Computed values

compound	space group	system	method	remark	result
tetragonal Ir2 Sn2 Sr1	P4/nmm	gap: HSE06	Meep, on r2SCAN+rVV10	-	mask's best-focus shift between two pitches 5.6 nm; dense L/S contrast of the mask 97.9 %
orthorhombic Cd2 Rh1 Th1	Cmcm	gap: HSE06	Meep, on r2SCAN	-	mask's best-focus shift between two pitches 12.8 nm; dense L/S contrast of the mask 93.4 %
monoclinic Rh1 Sc5	C2/m	gap: HSE06	an index that was given by hand	with an index that was given by hand	mask's best-focus shift between two pitches 12.3 nm; absorber thickness for OD = 3 at λ = 193 nm 68 nm; dense L/S contrast of the mask 94.3 %; index of refraction of the film at 193 nm 1.10; imaginary refractive index k of the film at 193 nm 1.65
orthorhombic B6 Ca1 W2	Immm	gap: HSE06	Meep, on r2SCAN	-	mask's best-focus shift between two pitches 5.2 nm; dense L/S contrast of the mask 97.8 %
orthorhombic Cr1 V5	Cmmm	gap: HSE06	Meep, on r2SCAN	-	mask's best-focus shift between two pitches 17.0 nm; dense L/S contrast of the mask 92.7 %
hexagonal Cu2 Ga1 Hf1	P63/mmc	gap: HSE06	Meep, on r2SCAN	-	mask's best-focus shift between two pitches 8.9 nm; dense L/S contrast of the mask 93.5 %
LiSb4Se7	P-3m1	gap: HSE06	Meep, on r2SCAN+rVV10	-	mask's best-focus shift between two pitches 15.5 nm; dense L/S contrast of the mask 93.2 %
orthorhombic Co1 Cu1 N2 Sr2	Pmmm	gap: HSE06	an index that was given by hand	with an index that was given by hand	mask's best-focus shift between two pitches 13.8 nm; absorber thickness for OD = 3 at λ = 193 nm 113 nm; dense L/S contrast of the mask 96.7 %; index of refraction of the film at 193 nm 1.00; imaginary refractive index k of the film at 193 nm 0.98
rhombohedral Co1 Ni1 Si4	R-3m	gap: HSE06	Meep, on r2SCAN	-	mask's best-focus shift between two pitches 5.3 nm; dense L/S contrast of the mask 93.5 %
rhombohedral S2 Sc1 Y1	R-3m	gap: HSE06	an index that was given by hand	with an index that was given by hand	mask's best-focus shift between two pitches 6.2 nm; absorber thickness for OD = 3 at λ = 193 nm 73 nm; dense L/S contrast of the mask 98.8 %; index of refraction of the film at 193 nm 1.90; imaginary refractive index k of the film at 193 nm 1.45
monoclinic Pt2 Tm5	C2/c	gap: HSE06	an index that was given by hand	with an index that was given by hand	mask's best-focus shift between two pitches 14.0 nm; absorber thickness for OD = 3 at λ = 193 nm 63 nm; dense L/S contrast of the mask 93.2 %; index of refraction of the film at 193 nm 0.96; imaginary refractive index k of the film at 193 nm 1.80
hexagonal Al1 Sc3	P63/mmc	gap: HSE06	Meep, on r2SCAN	-	mask's best-focus shift between two pitches 8.6 nm; dense L/S contrast of the mask 93.2 %
Li4Ba3Bi4	Immm	gap: HSE06	Meep, on r2SCAN	-	mask's best-focus shift between two pitches 13.0 nm; dense L/S contrast of the mask 94.1 %
hexagonal As2 Ca1 Gd1 Pd2	P63/mmc	gap: HSE06	an index that was given by hand	with an index that was given by hand	mask's best-focus shift between two pitches 10.2 nm; absorber thickness for OD = 3 at λ = 193 nm 70 nm; dense L/S contrast of the mask 95.0 %; index of refraction of the film at 193 nm 1.25
monoclinic Fe1 Si2 Y2	C2/m	gap: HSE06	an index that was given by hand	with an index that was given by hand	mask's best-focus shift between two pitches 15.3 nm; absorber thickness for OD = 3 at λ = 193 nm 59 nm; dense L/S contrast of the mask 93.3 %; index of refraction of the film at 193 nm 0.85; imaginary refractive index k of the film at 193 nm 1.93
orthorhombic Cd1 Sb2 Zn1	P212121	gap: HSE06	Meep, on r2SCAN+rVV10 with the gap of HSE06	-	mask's best-focus shift between two pitches 14.6 nm; dense L/S contrast of the mask 92.3 %